DFT results

TmMg7Pd8Sn8 in F-43m was studied in r2SCAN, where its lowest principal plasma energy equals 5.04 eV, its ratio of the second-largest to the largest principal plasma energy equals 1, its solar-weighted absorptance of a planar surface equals 25 %, its light transmittance τ$_v$ of a layer of thickness 10 nm under daylight illumination equals 68 %, its −Re(ε)/Im(ε) at a wavelength of 633 nm equals 3.13 and its spectral reflectance at 633 nm equals 85 %.
the Ta$_2$MnB$_2$(100) surface in P4/mbm was studied in r2SCAN, where its specific surface energy equals 3.17 J/m2.
V$_2$ZnC MAX phase was studied in r2SCAN, where its modulus of rigidity equals 110 GPa and its Young's modulus of elasticity equals 273 GPa.
CaYNi$_2$H$_6$ in Fm$\bar{3}$m was studied in PBEsol, where its magnetization M equals 0.00 Bohr magnetons per atom.
Within HSE06, triclinic BiAl2SbP2TeS8 in P1 is found to have a calculated E$_{gap}$ of 0.47 eV.
orthorhombic SrPbO3 in Pnma was studied in r2SCAN, where its high-frequency dielectric constant equals 5.75, its frequency of the lowest-lying optic mode at the zone centre equals 67 1/cm and its highest Γ-point phonon frequency including LO–TO splitting equals 593 1/cm.
the dicalcium plumbide(101) surface in Pnma was studied in r2SCAN, where its specific surface energy equals 0.72 J/m2.
Within Boltzmann equation in r2SCAN, Mg$_4$HgCd$_4$S$_9$ in P3m1 (temperature: 300) is found to have a BTE-calculated mean phonon thermal conductivity κ$_{ph}$ at room temperature using the r²SCAN functional of 4.44 W/m·K, a lowest directional κ$_L$ at room temperature (r2SCAN) of 1.11 W/m·K, a maximum-to-minimum directional phonon thermal conductivity ratio at room temperature from the r²SCAN functional of 5.5, a r2SCAN average phonon linewidth-to-frequency ratio at room temperature of 2.1 % and a wave-like tunneling fraction of the lattice thermal conductivity at room temperature from the Boltzmann transport equation with r2SCAN of 4.49 %.